Computed values

| Compound | Symmetry | Theory | Shear modulus [GPa] | Young's modulus [GPa] |
|---|---|---|---|---|
| Fe3NiAl4 | No. 123 | DFT (r2SCAN) | 81 | 205 |
| KCuHfSe3 | No. 11 | DFT (r2SCAN) | 18 | 46 |
| La8Ni3CoO16 | No. 12 | r2SCAN+U | 51 | 137 |
| Ir2Si3Se3 | No. 148 | r2SCAN+rVV10 | 85 | 211 |
| Y2Sc2O | P4/mmm | r2SCAN+rVV10 | 48 | 117 |
| ErMn2Si2 | No. 139 | DFT (r2SCAN) | 90 | 219 |
| Ca3FeScSi3O12 | Ia-3 | r2SCAN+U | 84 | 213 |
| NbAs | Pmmn | DFT (r2SCAN) | 96 | 243 |
| Rh2Se3 | No. 148 | r2SCAN+rVV10 | 41 | 105 |
| Zr2N | No. 136 | DFT (r2SCAN) | 77 | 202 |
| SrNb8O14 | Pbam | DFT (r2SCAN) | 108 | 272 |
| ZrGe7O16 | No. 5 | DFT-PBEsol | 19 | 39 |
| Hf3AsN3 | No. 12 | DFT (r2SCAN) | 86 | 219 |
| LiMgN (lithium magnesium nitride) | No. 62 | DFT (r2SCAN) | 87 | 203 |
| LiNiVO4 (lithium nickel vanadate) | No. 91 | DFT (r2SCAN) | 74 | 188 |
| Ni2Pt3 | No. 2 | DFT (r2SCAN) | 84 | 225 |
| Rh2GaAs | No. 31 | r2SCAN+rVV10 | 69 | 183 |
| Cu11ZnGa4 | No. 8 | DFT (r2SCAN) | 51 | 136 |
| quaternary Heusler TiFeCoAl | - | r2SCAN+rVV10 | 152 | 368 |
| Ba2BiGaO6 | No. 225 | DFT (r2SCAN) | 81 | 202 |
| Sc2Ti3Ge4 | Pnma | DFT (r2SCAN) | 76 | 187 |
| Li6Cu7 | R-3m | DFT (r2SCAN) | 28 | 72 |
| PbZn16Hf15O48 | No. 146 | DFT (r2SCAN) | 81 | 212 |
| TiSnMoO7 | No. 14 | r2SCAN+rVV10 | 45 | 117 |